Simulation summary

## HfVSi2C4 (P3m1)
MS-PBEl results
theoretical band gap: 0.00 eV

## Zr2ZnN (C2/m)
HSE results
theoretical band gap: 0.00 eV

## Ca2SnO4 (Pbam)
DD-RSH-CAM results
theoretical band gap: 5.94 eV
experimental value: band gap = 5.05 eV

## B2 NiMn (Pm-3m), +0.8% [110] uniaxial strain
HSE results
theoretical band gap: 0.00 eV
experimental value: unstrained NiMn (L1_0, P4/mmm): band gap = 0 eV (a metal, no gap)